{"compound": "MnSnCl4", "space_group": "Fdd2", "method": "r2SCAN+U+rVV10", "ρ [g/cm3]": 3.37, "ΔE vs. competing phases [meV per atom]": 61}